Crystal  Space group  Method  Formation energy [eV atom⁻¹]
W8Pt  I4/mmm  r2SCAN meta-GGA  0.11